Calculated properties

- gallium(III) nitride, Co_Ga: DD-RSH-CAM (remark: this method missed its lab check on levels) zero-phonon transition energy for electron capture by the q = 0 defect 1.89 eV, dFC (electron capture, initial charge state 0) 0.59 eV, mean phonon energy ħω for electron capture at q = 0 81 meV, lower bound on the HR factor for electron capture at charge 0 7.3, classical activation energy for non-radiative electron capture by a centre of charge 0 0.72 eV, PL band maximum ħω_max for radiative capture of a CBM electron in charge state 0 1.30 eV
- CH3CH2CH3_ads → CH3CH2CH2_ads + H_ads on aluminum-terminated Al3Ta(110): rev-vdW-DF2 (remark: this method missed its lab check) activation barrier relative to the adsorbed reactant 1.63 eV, Ea,app (from the gas-phase reactant) 1.34 eV
- amorphous InGaZnO4 of low density (5.53 g/cm³), Ga atom (bonded to 4 O; 3.97 Å from the defect) at an O vacancy holding one H (charge +1; as H on metal; the missing O was bonded to 3 In and 1 Ga; nearest metals Ga at 1.9 Å, In at 2.5 Å, In at 2.5 Å, In at 2.6 Å and Ga at 3.3 Å): HSE06 on r2SCAN geometries (remark: such values missed their lab check; a learned potential made the glass) gallium-71 quadrupolar coupling C_Q 24.5 MHz
- Ti(OMe)4 adsorbed on α-quartz SiO2(0001) with 9.7 geminal silanols per nm², coverage 0.70 per nm², intact: RPBE-D3//r2SCAN+rVV10 (remark: the same calculation in r2SCAN+rVV10 missed its lab check; counts from the monomer, though the vapour can be largely dimers) ΔE_ads (negative means binding) -0.73 eV